Q: What does HSE06 give for K4UO5 (P-1)?
A: The magnetization M is 0.00 μB per atom.

Q: What does r2SCAN+rVV10 give for CrZr3Se8 (R-3m) (remark: the magnetic order is undecided)?
A: The magnetization M is 0.00 μB per atom.

Q: What does r2SCAN+rVV10 give for ordered Mg₀.₅Cd₀.₂₅Zn₀.₂₅O (I4̄2m, tetragonal)?
A: The magnetization M is 0.00 μB per atom.

Task: estimate the r2SCAN result for ordered Fe₃Ge₀.₅Si₀.₅ (P4/mmm, tetragonal).
Answer: magnetization M 1.80 μB per atom